Computed values

monoclinic Zn₂CaCs₂S₄ [C2/m, no. 12], -1% uniaxial strain along [010]
functional: SevenNet-l3i5 (machine-learned potential)
strain energy: 0.406 meV atom⁻¹
uniaxial stress σ (positive in tension): -0.476 GPa

tetragonal PbAgOBr [P4/nmm, no. 129]
functional: DFT-HSE06
theoretical energy band gap: 1.19 eV